First-principles data

formula & space group & case & method & surface energy [J/m²] \\
\hline
strontium magnesium gallium nitride (SrMg₂Ga₂N₄) & P4/m & (130) surface plane & r²SCAN & 1.29 \\